1. V6AlGe (No. 200): MACE-MPA-0 (machine-learned potential) (remark: without LO-TO splitting) maximum zone-center phonon frequency (no LO-TO splitting) 312 cm⁻¹
2. Zr4SnC2As (No. 187): PET-OMAD-S (machine-learned potential) bulk modulus 138 GPa
3. CaZn2Bi2 (No. 12): SevenNet-l3i5 (machine-learned potential) average volume per atom 28.4 Å^3/atom
4. Fe4AlGa3Ge4 (No. 107): SevenNet-l3i5 (machine-learned potential) heat of formation -0.16 eV per atom